Task: estimate the DFT (r2SCAN) result for Er5Os3Ag2 (P4/mmm) (remark: 4f levels left out).
Answer: calculated bandgap 0.0 eV

Q: What does DFT (r2SCAN) give for CaB2C2 (I4/mcm)?
A: The calculated bandgap is 0.7 eV.